According to r²SCAN, a Zn atom (with a share of the trapped electrons; neighbours O at 1.93, 1.99 and 2.12 Å; nearest metal In at 2.69 Å; 2.92 Å from the defect) at interstitial H (charge -1; as a hydroxyl; nearest metals Ga at 2.5 Å, In at 2.6 Å, Zn at 2.8 Å, Zn at 2.9 Å and In at 3.1 Å) in a-InGaZnO4 (remark: such values missed their lab check; a learned potential made the glass; it may ionize in a larger cell; metals trap two of the electrons, and in HSE06 such forms are almost never as stable as charge +1) has a ⁶⁷Zn quadrupolar coupling constant C_Q of 32.9 MHz and an electric-field-gradient (EFG) asymmetry η of 0.63.